Simulation summary

## RuAl(110) (clean surface), surface Ru atom (bonded to 6 Al and 4 Ru, and to Cl and Ga of the adsorbate; 0.2 Å above the adsorbate-free surface's top heavy atom) beside reacted GaCl3 (split into ClGa (on Ru) and 2 × Cl (on Al and Ru)), coverage 1.00 per nm²
r2SCAN+rVV10 results
remark: other products may be lower
shortest Ru–Al bond length: 2.57 angstrom
longest Ru–Al bond length: 2.70 angstrom
shortest Ru-Ru bond distance: 2.88 angstrom
maximum bond distance r_max(Ru–Ru): 3.13 angstrom
Ru(surface)-Cl(adsorbate) bond distance: 2.47 angstrom
Ru(surface)-Ga(adsorbate) bond distance: 2.51 angstrom